First-principles data

| Crystal | System | Method | Remark | Result |
|---|---|---|---|---|
| pristine Ru(0001) | reaction Al(iBu)3 → C12H26Al* + H* (by C-H scission; Al(iBu)3 = triisobutylaluminium), simulation cell cross-section 1.57 nm² | rev-vdW-DF2//r2SCAN+rVV10 | not checked against measurements | energy change from isolated reactants to adsorbed products, surface annealed -2.97 eV |
| dissociation of adsorbed Ni(CH2CHCH2) into adsorbed Ni(CH2CCH2) and an adsorbed H atom on Ni-terminated δ-Ni2Si(100) (axes b < a < c) | - | r2SCAN+rVV10//rev-vdW-DF2 | this method puts whole depositions too far uphill | energy of reaction with all species adsorbed separately 0.66 eV |
| hydroxylated m-ZrO2(-111), bridging OH coverage 4.5 nm⁻² | reaction O-[C3H9Si]* + MoO2Cl2 → O-MoO2Cl* + [C3H9Si]Cl at a full inhibitor layer of (dimethylamino)trimethylsilane (bound by SiMe3(NMe2) + H* → SiC3H9* + C2H7N; 3.0 per nm²), simulation cell cross-section 1.33 nm² | ωB97M-V//r2SCAN+rVV10 | not checked against measurements | adsorbed-product state energy with respect to the isolated reactants -1.07 eV; reaction energy to the fully separated products, referenced to the separated reactants -0.72 eV |
| the reaction CH3C* → CH2C* + H* on Ru/Si-terminated CsCl-type RuSi(110) | - | RPBE//rev-vdW-DF2 | not checked against measurements | energy of reaction with all species adsorbed separately 0.19 eV |
| surface reaction CH3C(C)CH3_ads → CH3C(C)CH2_ads + H_ads on single-crystal W(110) | - | RPBE//rev-vdW-DF2 | not checked against measurements | energy of reaction with all species adsorbed separately -0.53 eV |
| cleavage of iodine from surface-bound SiCl2I2, with SiCl2I and I both staying adsorbed, on TaSi2(10-12) terminated by silicon | - | optB88-vdW//rev-vdW-DF2 | not checked against measurements; the surface itself rearranges | energy of reaction with all species adsorbed separately -1.60 eV |
| *SiH2OCH(CH2N(CH3)2)(CH3) → *dmap + *SiH2 step on nickel (111) | dmap: 1-dimethylamino-2-propoxide | r2SCAN+rVV10//rev-vdW-DF2 | not checked against measurements | energy of reaction with all species adsorbed separately -0.08 eV |
| a-Al2O3 with an OH site density of 7.2 sites/nm² | reaction AsH3 → AsH2* + H* (with the H going to the surface's O), simulation cell cross-section 1.11 nm² | HSE06-D3(BJ)//r2SCAN+rVV10 | not checked against measurements; one patch of a glass that a learned potential made; the slab has a lower form | energy change from isolated reactants to adsorbed products, surface annealed -0.19 eV |
| reaction Al(EtCp)I* → Al(EtCp)* + I* on Al/Ni-terminated NiAl(110) | - | rev-vdW-DF2 | this method puts whole depositions too far uphill | energy of reaction with all species adsorbed separately -0.53 eV |
| a-SiO2 with an OH site density of 4.1 sites/nm² | reaction O-H* + RuO4 → O-RuO3(OH)* at a full inhibitor layer of 1,2,4-triazole (bound by triazole + OH* → C2H2N3* + H2O; 3.4 per nm²), simulation cell cross-section 1.45 nm² | rev-vdW-DF2//r2SCAN+rVV10 | not checked against measurements; one patch of a glass that a learned potential made; the slab has a lower form | adsorbed-product state energy with respect to the isolated reactants 1.38 eV |
| amorphous AlN network | reaction Al-N + H2 → Al-H + H-N of one molecule with one Al-N bond, minimum encountered when sampling such bonds | PBE0-D3(BJ) on r2SCAN+rVV10 geometries | the same calculation in r2SCAN+rVV10 missed its lab check on reaction energies; a learned potential made the glass; the search is unsure in glasses with a metal; the attacked bond doesn't fully break | reaction energy relative to the gas-phase molecule and the pristine glass (negative = exothermic) -1.20 eV |
| reaction Rh(hfac)* + O* → Rh(CF3C(O)CC(CF3)O)* + OH* on Rh(211) | hfac: hexafluoroacetylacetonate | rev-vdW-DF2 | this method puts whole depositions too far uphill | energy of reaction with all species adsorbed separately -0.06 eV |
| reaction Al(N(CH3)2)(iPr-amd)* → Al(iPr-amd)* + N(CH3)2* on Al/Co-terminated CoAl(110) | iPr-amd: N,N'-diisopropylacetamidinate | RPBE//rev-vdW-DF2 | this method puts whole depositions too far uphill | energy of reaction with all species adsorbed separately 0.12 eV |
| amorphous HfO2 with 6.7 OH per nm² | reaction O-H* + HfCp(OMe)3 → O-Hf(C5H5)(OMe)2* + MeOH (HfCp(OMe)3 = (cyclopentadienyl)trimethoxohafnium), 1.19 nm² cell | optB88-vdW//r2SCAN+rVV10 | not checked against measurements; includes a surface proton's move; one patch of a glass that a learned potential made | adsorbed-product state energy with respect to the isolated reactants -1.89 eV; reaction energy to the fully separated products, referenced to the separated reactants -1.35 eV; E_des of the gaseous product 0.54 eV |
| amorphous Si46N32C26H28 (SiCN:H, [H] = 21 at.%) | reaction Si-N + HF → Si-F + H-N of one molecule with one Si-N bond, minimum encountered when sampling such bonds | PBE0-D3(BJ) on r2SCAN+rVV10 geometries | the same calculation in r2SCAN+rVV10 missed its lab check on reaction energies; the glass is a bond-switching model; this glass's gap and easiest reactions may be those of defects | reaction energy relative to the gas-phase molecule and the pristine glass (negative = exothermic) -2.07 eV |
| Cl transfer from adsorbed SiCl3 to the Mo/Si-terminated tetragonal MoSi2(110) surface to give SiCl2* and Cl* | - | rev-vdW-DF2 | not checked against measurements | energy of reaction with all species adsorbed separately -0.04 eV |
| H-loss step CHOH* → COH* + H* on the ScSi(010) slab (Sc/Si-terminated, bulk cell edges c < a < b) | - | optB88-vdW//rev-vdW-DF2 | not checked against measurements; the program warned about an electronic state | energy of reaction with all species adsorbed separately 0.02 eV |
| reaction N2* → 2 N* on Si-terminated CoSi2(111) precovered with 16.1 Si per nm² | cell cross-section 1.12 nm^2 | RPBE//rev-vdW-DF2 | not checked against measurements; the surface itself rearranges; the products may have a lower form, or attract | energy of reaction with all species adsorbed separately 1.48 eV |
| pristine Cu(111) | reaction [C5H7O2]* + Hf(OiPr)4 → OiPr* + [C5H7O2]Hf(OiPr)3* (Hf(OiPr)4 = tetraisopropoxohafnium) at a full inhibitor layer of acetylacetone (enol) (bound by Hacac → C5H7O2* + ½ H2; 2.7 per nm²), simulation cell cross-section 1.48 nm² | optB88-vdW//r2SCAN+rVV10 | not checked against measurements; a product has no bond to the surface, and might desorb | adsorbed-product state energy with respect to the isolated reactants -1.41 eV |
| reaction Ti(CH3NCH2)* → Ti* + CH3NCH2* on Si-terminated C54-TiSi2(111) | - | RPBE//rev-vdW-DF2 | this method puts whole depositions too far uphill | energy of reaction with all species adsorbed separately 0.44 eV |
| reaction Ir(chd)* + O* → Ir* + cyclo[CH(O)CHCH2CH2CHCH]* on Ir(111) | chd: 1,3-cyclohexadiene | RPBE//rev-vdW-DF2 | this method puts whole depositions too far uphill | energy of reaction with all species adsorbed separately 1.81 eV |
| the reaction Al(C2H5)3F* → Al(C2H5)2F* + C2H5* on Al-terminated RuAl(100) | - | r2SCAN+rVV10//rev-vdW-DF2 | this method puts whole depositions too far uphill | energy of reaction with all species adsorbed separately -0.46 eV |
| OSiO* → SiO* + O* on Co/Si-terminated CoSi(100) | - | RPBE//rev-vdW-DF2 | not checked against measurements | energy of reaction with all species adsorbed separately 0.65 eV |
| MoN(CO)2* dissociation into MoN(CO)* and CO* on Mo(110) | - | RPBE//rev-vdW-DF2 | this method puts whole depositions too far uphill | energy of reaction with all species adsorbed separately 0.05 eV |